First-principles data

LAK on r2SCAN geometries run on In-Ga-O in the amorphous phase (In:Ga at. ratio 1:2), Ga atom (neighbours O at 1.81, 1.89 and 1.92 Å; H at 1.54 Å; nearest metal Ga at 2.93 Å; 1.54 Å from the defect) at an O vacancy with two H 3.5 and 4.1 Å away (charge 0; as two H on metals; the missing O was bonded to 1 In and 2 Ga; the metals nearest to the vacant site are Ga at 2.0 Å, In at 2.0 Å, Ga at 2.3 Å, In at 3.0 Å and In at 3.5 Å) (remark: such values missed their lab check; a learned potential made the glass) finished: quadrupole coupling C_Q of ⁷¹Ga = -22.7 MHz, field-gradient asymmetry η = 0.81